Relaxed structures from a DFT study of SiH2OC(CH3)(CHC(CH3)(O)) adsorbed on Ir(100)

They can include metastable forms and reference structures, such as a clean host or a free molecule. Learned potentials proposed many of the starting structures, and made any amorphous part.

A slab (C5H9Ir80O2Si), relaxed in rev-vdW-DF2 with the first 48 atoms held:
97
Lattice="10.9144 0 0 0 10.9144 0 0 0 25" pbc="T T F"
Ir 0 0 6
Ir 2.729 0 6
Ir 5.457 0 6
Ir 8.186 0 6
Ir 0 2.729 6
Ir 2.729 2.729 6
Ir 5.457 2.729 6
Ir 8.186 2.729 6
Ir 0 5.457 6
Ir 2.729 5.457 6
Ir 5.457 5.457 6
Ir 8.186 5.457 6
Ir 0 8.186 6
Ir 2.729 8.186 6
Ir 5.457 8.186 6
Ir 8.186 8.186 6
Ir 1.364 1.364 7.929
Ir 4.093 1.364 7.929
Ir 6.822 1.364 7.929
Ir 9.55 1.364 7.929
Ir 1.364 4.093 7.929
Ir 4.093 4.093 7.929
Ir 6.822 4.093 7.929
Ir 9.55 4.093 7.929
Ir 1.364 6.822 7.929
Ir 4.093 6.822 7.929
Ir 6.822 6.822 7.929
Ir 9.55 6.822 7.929
Ir 1.364 9.55 7.929
Ir 4.093 9.55 7.929
Ir 6.822 9.55 7.929
Ir 9.55 9.55 7.929
Ir 0 0 9.859
Ir 2.729 0 9.859
Ir 5.457 0 9.859
Ir 8.186 0 9.859
Ir 0 2.729 9.859
Ir 2.729 2.729 9.859
Ir 5.457 2.729 9.859
Ir 8.186 2.729 9.859
Ir 0 5.457 9.859
Ir 2.729 5.457 9.859
Ir 5.457 5.457 9.859
Ir 8.186 5.457 9.859
Ir 0 8.186 9.859
Ir 2.729 8.186 9.859
Ir 5.457 8.186 9.859
Ir 8.186 8.186 9.859
Ir 1.364 1.368 11.812
Ir 4.085 1.364 11.806
Ir 6.824 1.362 11.797
Ir 9.556 1.367 11.807
Ir 1.362 4.093 11.811
Ir 4.101 4.096 11.823
Ir 6.824 4.086 11.824
Ir 9.535 4.109 11.834
Ir 1.364 6.823 11.81
Ir 4.098 6.817 11.826
Ir 6.824 6.809 11.833
Ir 9.548 6.828 11.835
Ir 4.106 9.545 11.821
Ir 6.825 9.522 11.847
Ir 9.536 9.537 11.838
Ir 1.359 9.566 11.803
Ir -0.001 0.008 13.637
Ir 2.723 0.011 13.634
Ir 5.461 0.031 13.633
Ir 8.186 0.031 13.639
Ir 0.002 2.73 13.638
Ir 2.727 2.728 13.635
Ir 5.454 2.703 13.632
Ir 8.187 2.709 13.635
Ir 0.021 5.459 13.635
Ir 2.712 5.452 13.628
Ir 0.035 8.198 13.637
Ir 5.415 5.422 13.714
Ir 8.224 5.447 13.741
Ir 2.727 8.196 13.684
Ir 5.446 8.239 13.688
Ir 8.196 8.22 13.713
O 8.063 7.697 15.642
C 6.86 5.565 15.68
C 5.447 5.999 15.733
C 8.1 6.348 15.744
O 5.225 7.401 15.827
Si 3.609 8.157 15.866
H 6.98 4.553 16.072
H 3.516 5.275 16.426
H 10.155 6.252 16.366
H 3.994 9.445 16.511
H 4.851 4.127 16.611
H 9.229 4.759 16.715
C 4.582 5.189 16.679
C 9.179 5.855 16.686
H 2.812 7.373 16.858
H 4.731 5.538 17.716
H 8.964 6.24 17.699

A slab (C5H9Ir80O2Si), relaxed in rev-vdW-DF2 with the first 48 atoms held:
97
Lattice="10.9144 0 0 0 10.9144 0 0 0 25" pbc="T T F"
Ir 0 0 6
Ir 2.729 0 6
Ir 5.457 0 6
Ir 8.186 0 6
Ir 0 2.729 6
Ir 2.729 2.729 6
Ir 5.457 2.729 6
Ir 8.186 2.729 6
Ir 0 5.457 6
Ir 2.729 5.457 6
Ir 5.457 5.457 6
Ir 8.186 5.457 6
Ir 0 8.186 6
Ir 2.729 8.186 6
Ir 5.457 8.186 6
Ir 8.186 8.186 6
Ir 1.364 1.364 7.929
Ir 4.093 1.364 7.929
Ir 6.822 1.364 7.929
Ir 9.55 1.364 7.929
Ir 1.364 4.093 7.929
Ir 4.093 4.093 7.929
Ir 6.822 4.093 7.929
Ir 9.55 4.093 7.929
Ir 1.364 6.822 7.929
Ir 4.093 6.822 7.929
Ir 6.822 6.822 7.929
Ir 9.55 6.822 7.929
Ir 1.364 9.55 7.929
Ir 4.093 9.55 7.929
Ir 6.822 9.55 7.929
Ir 9.55 9.55 7.929
Ir 0 0 9.859
Ir 2.729 0 9.859
Ir 5.457 0 9.859
Ir 8.186 0 9.859
Ir 0 2.729 9.859
Ir 2.729 2.729 9.859
Ir 5.457 2.729 9.859
Ir 8.186 2.729 9.859
Ir 0 5.457 9.859
Ir 2.729 5.457 9.859
Ir 5.457 5.457 9.859
Ir 8.186 5.457 9.859
Ir 0 8.186 9.859
Ir 2.729 8.186 9.859
Ir 5.457 8.186 9.859
Ir 8.186 8.186 9.859
Ir 1.343 1.341 11.85
Ir 4.09 1.372 11.812
Ir 6.825 1.361 11.819
Ir 9.553 1.368 11.817
Ir 1.371 4.084 11.808
Ir 4.093 4.088 11.814
Ir 6.815 4.094 11.803
Ir 9.547 4.1 11.807
Ir 1.359 6.824 11.819
Ir 4.104 6.819 11.809
Ir 6.829 6.827 11.822
Ir 9.542 6.827 11.839
Ir 1.348 9.54 11.843
Ir 4.096 9.549 11.809
Ir 9.561 9.544 11.833
Ir 6.83 9.551 11.819
Ir 5.435 0.006 13.634
Ir 2.729 2.732 13.641
Ir 5.456 2.736 13.637
Ir 10.906 2.744 13.637
Ir 8.178 2.753 13.629
Ir 0.005 5.43 13.629
Ir 2.738 5.448 13.628
Ir 5.463 5.46 13.637
Ir 8.182 5.451 13.64
Ir 2.774 8.172 13.622
Ir 5.464 8.184 13.637
Ir 8.098 0.045 13.668
Ir 10.911 0.015 13.702
Ir 8.2 8.229 13.72
Ir 2.736 10.902 13.68
Ir 0.104 8.124 13.783
O 9.331 10.523 15.279
C 8.91 9.219 15.591
C 9.975 8.22 15.739
C 0.471 8.457 15.966
Si 2.368 10.489 15.981
H 9.614 7.243 16.074
O 0.866 9.723 16.289
H 0.892 6.368 16.379
H 2.329 7.419 16.385
H 7.01 9.89 16.381
C 1.262 7.366 16.652
C 7.84 9.228 16.666
H 3.43 9.672 16.654
H 2.178 0.827 16.772
H 7.445 8.216 16.829
H 8.286 9.595 17.607
H 1.173 7.509 17.744

A slab (C5H9Ir80O2Si), relaxed in rev-vdW-DF2 with the first 48 atoms held:
97
Lattice="10.9144 0 0 0 10.9144 0 0 0 25" pbc="T T F"
Ir 0 0 6
Ir 2.729 0 6
Ir 5.457 0 6
Ir 8.186 0 6
Ir 0 2.729 6
Ir 2.729 2.729 6
Ir 5.457 2.729 6
Ir 8.186 2.729 6
Ir 0 5.457 6
Ir 2.729 5.457 6
Ir 5.457 5.457 6
Ir 8.186 5.457 6
Ir 0 8.186 6
Ir 2.729 8.186 6
Ir 5.457 8.186 6
Ir 8.186 8.186 6
Ir 1.364 1.364 7.929
Ir 4.093 1.364 7.929
Ir 6.822 1.364 7.929
Ir 9.55 1.364 7.929
Ir 1.364 4.093 7.929
Ir 4.093 4.093 7.929
Ir 6.822 4.093 7.929
Ir 9.55 4.093 7.929
Ir 1.364 6.822 7.929
Ir 4.093 6.822 7.929
Ir 6.822 6.822 7.929
Ir 9.55 6.822 7.929
Ir 1.364 9.55 7.929
Ir 4.093 9.55 7.929
Ir 6.822 9.55 7.929
Ir 9.55 9.55 7.929
Ir 0 0 9.859
Ir 2.729 0 9.859
Ir 5.457 0 9.859
Ir 8.186 0 9.859
Ir 0 2.729 9.859
Ir 2.729 2.729 9.859
Ir 5.457 2.729 9.859
Ir 8.186 2.729 9.859
Ir 0 5.457 9.859
Ir 2.729 5.457 9.859
Ir 5.457 5.457 9.859
Ir 8.186 5.457 9.859
Ir 0 8.186 9.859
Ir 2.729 8.186 9.859
Ir 5.457 8.186 9.859
Ir 8.186 8.186 9.859
Ir 1.351 1.37 11.841
Ir 4.09 1.361 11.803
Ir 6.824 1.368 11.824
Ir 9.542 1.37 11.831
Ir 1.357 4.085 11.831
Ir 4.095 4.098 11.806
Ir 6.835 4.079 11.826
Ir 9.55 4.093 11.837
Ir 1.378 6.815 11.808
Ir 4.091 6.819 11.815
Ir 6.818 6.824 11.808
Ir 9.546 6.82 11.812
Ir 4.09 9.546 11.813
Ir 1.365 9.557 11.832
Ir 6.821 9.557 11.819
Ir 9.55 9.553 11.83
Ir 2.768 2.728 13.636
Ir 5.435 2.728 13.632
Ir 0.01 5.482 13.632
Ir 2.736 5.456 13.641
Ir 5.456 5.459 13.637
Ir 8.172 5.463 13.63
Ir 2.732 8.183 13.639
Ir 5.45 8.185 13.632
Ir 8.161 8.159 13.644
Ir 2.755 10.909 13.643
Ir 5.445 10.908 13.641
Ir 10.908 0.002 13.679
Ir 8.078 2.722 13.707
Ir 0.104 2.754 13.74
Ir 10.904 8.168 13.667
Ir 8.185 10.895 13.695
O 9.525 2.783 15.299
C 10.209 0.424 15.664
C 10.44 1.882 15.726
C 8.818 10.75 15.761
Si 10.173 8.296 15.908
O 8.862 9.388 16.112
H 0.007 10.831 16.333
H 7.684 1.574 16.452
H 9.604 7.074 16.547
H 6.855 0.006 16.638
C 7.828 0.515 16.696
H 0.639 3.469 16.674
H 1.381 1.845 16.815
C 0.433 2.401 16.813
H 0.369 8.793 16.793
H 8.203 0.425 17.732
H 10.852 2.252 17.789

A slab (C5H9Ir80O2Si), relaxed in rev-vdW-DF2 with the first 48 atoms held:
97
Lattice="10.9144 0 0 0 10.9144 0 0 0 25" pbc="T T F"
Ir 0 0 6
Ir 2.729 0 6
Ir 5.457 0 6
Ir 8.186 0 6
Ir 0 2.729 6
Ir 2.729 2.729 6
Ir 5.457 2.729 6
Ir 8.186 2.729 6
Ir 0 5.457 6
Ir 2.729 5.457 6
Ir 5.457 5.457 6
Ir 8.186 5.457 6
Ir 0 8.186 6
Ir 2.729 8.186 6
Ir 5.457 8.186 6
Ir 8.186 8.186 6
Ir 1.364 1.364 7.929
Ir 4.093 1.364 7.929
Ir 6.822 1.364 7.929
Ir 9.55 1.364 7.929
Ir 1.364 4.093 7.929
Ir 4.093 4.093 7.929
Ir 6.822 4.093 7.929
Ir 9.55 4.093 7.929
Ir 1.364 6.822 7.929
Ir 4.093 6.822 7.929
Ir 6.822 6.822 7.929
Ir 9.55 6.822 7.929
Ir 1.364 9.55 7.929
Ir 4.093 9.55 7.929
Ir 6.822 9.55 7.929
Ir 9.55 9.55 7.929
Ir 0 0 9.859
Ir 2.729 0 9.859
Ir 5.457 0 9.859
Ir 8.186 0 9.859
Ir 0 2.729 9.859
Ir 2.729 2.729 9.859
Ir 5.457 2.729 9.859
Ir 8.186 2.729 9.859
Ir 0 5.457 9.859
Ir 2.729 5.457 9.859
Ir 5.457 5.457 9.859
Ir 8.186 5.457 9.859
Ir 0 8.186 9.859
Ir 2.729 8.186 9.859
Ir 5.457 8.186 9.859
Ir 8.186 8.186 9.859
Ir 1.366 1.367 11.802
Ir 4.109 1.36 11.836
Ir 6.818 1.375 11.822
Ir 9.557 1.368 11.811
Ir 1.359 4.098 11.811
Ir 4.103 4.086 11.829
Ir 6.821 4.087 11.844
Ir 9.537 4.085 11.835
Ir 1.365 6.821 11.816
Ir 4.084 6.822 11.816
Ir 6.822 6.818 11.821
Ir 9.55 6.815 11.817
Ir 1.369 9.541 11.809
Ir 9.557 9.543 11.814
Ir 4.103 9.564 11.831
Ir 6.829 9.551 11.821
Ir 2.697 0.004 13.639
Ir 0.005 2.725 13.634
Ir 2.7 2.73 13.632
Ir 2.724 5.454 13.64
Ir 5.452 5.484 13.638
Ir 10.913 5.457 13.641
Ir 0.002 8.184 13.636
Ir 2.721 8.184 13.641
Ir 8.198 8.177 13.636
Ir 0.015 10.912 13.629
Ir 5.408 0.009 13.69
Ir 5.415 2.749 13.709
Ir 8.183 2.693 13.72
Ir 8.185 5.463 13.651
Ir 5.466 8.199 13.696
Ir 8.218 10.911 13.659
C 7.713 0.338 15.649
C 7.844 1.891 15.696
O 5.607 2.785 15.79
Si 5.753 9.141 15.846
O 6.327 10.835 15.799
H 8.769 2.108 16.249
C 6.703 2.554 16.359
H 8.65 9.489 16.523
H 9.632 0.049 16.573
H 4.508 9.381 16.637
H 6.722 8.429 16.736
C 8.608 10.575 16.673
H 8.243 10.779 17.697
C 6.826 2.958 17.792
H 7.611 3.729 17.871
H 5.878 3.356 18.17
H 7.156 2.103 18.402

A slab (C5H9Ir80O2Si), relaxed in rev-vdW-DF2 with the first 48 atoms held:
97
Lattice="10.9144 0 0 0 10.9144 0 0 0 25" pbc="T T F"
Ir 0 0 6
Ir 2.729 0 6
Ir 5.457 0 6
Ir 8.186 0 6
Ir 0 2.729 6
Ir 2.729 2.729 6
Ir 5.457 2.729 6
Ir 8.186 2.729 6
Ir 0 5.457 6
Ir 2.729 5.457 6
Ir 5.457 5.457 6
Ir 8.186 5.457 6
Ir 0 8.186 6
Ir 2.729 8.186 6
Ir 5.457 8.186 6
Ir 8.186 8.186 6
Ir 1.364 1.364 7.929
Ir 4.093 1.364 7.929
Ir 6.822 1.364 7.929
Ir 9.55 1.364 7.929
Ir 1.364 4.093 7.929
Ir 4.093 4.093 7.929
Ir 6.822 4.093 7.929
Ir 9.55 4.093 7.929
Ir 1.364 6.822 7.929
Ir 4.093 6.822 7.929
Ir 6.822 6.822 7.929
Ir 9.55 6.822 7.929
Ir 1.364 9.55 7.929
Ir 4.093 9.55 7.929
Ir 6.822 9.55 7.929
Ir 9.55 9.55 7.929
Ir 0 0 9.859
Ir 2.729 0 9.859
Ir 5.457 0 9.859
Ir 8.186 0 9.859
Ir 0 2.729 9.859
Ir 2.729 2.729 9.859
Ir 5.457 2.729 9.859
Ir 8.186 2.729 9.859
Ir 0 5.457 9.859
Ir 2.729 5.457 9.859
Ir 5.457 5.457 9.859
Ir 8.186 5.457 9.859
Ir 0 8.186 9.859
Ir 2.729 8.186 9.859
Ir 5.457 8.186 9.859
Ir 8.186 8.186 9.859
Ir 1.366 1.361 11.808
Ir 4.094 1.375 11.822
Ir 6.822 1.368 11.828
Ir 9.542 1.369 11.831
Ir 1.363 4.093 11.805
Ir 4.098 4.098 11.828
Ir 6.826 4.096 11.83
Ir 9.537 4.069 11.842
Ir 1.361 6.828 11.812
Ir 4.098 6.815 11.823
Ir 6.808 6.821 11.824
Ir 9.543 6.809 11.822
Ir 1.36 9.55 11.812
Ir 4.091 9.549 11.809
Ir 6.816 9.552 11.814
Ir 9.559 9.552 11.811
Ir 2.732 0.001 13.636
Ir 5.453 0.011 13.637
Ir 0.035 2.722 13.642
Ir 2.724 2.73 13.638
Ir 0.012 5.453 13.634
Ir 2.704 5.462 13.63
Ir 8.226 5.488 13.643
Ir 2.718 8.193 13.632
Ir 5.427 8.226 13.641
Ir 10.912 8.186 13.641
Ir 0.01 10.912 13.637
Ir 8.191 10.886 13.632
Ir 8.224 2.685 13.707
Ir 5.465 2.752 13.707
Ir 8.17 8.186 13.684
Ir 5.419 5.493 13.763
O 7.629 2.747 15.605
C 6.351 3.272 15.647
C 6.466 4.784 15.563
H 7.543 5.064 15.689
C 5.555 5.843 15.945
Si 7.615 7.806 15.956
H 3.699 4.768 16.316
O 6.081 7.071 16.256
H 3.628 6.539 16.534
H 5.677 1.553 16.725
H 4.492 2.881 16.731
C 4.251 5.645 16.673
H 8.602 6.943 16.688
H 7.424 9.064 16.735
C 5.56 2.643 16.781
H 5.965 2.991 17.748
H 4.458 5.534 17.752
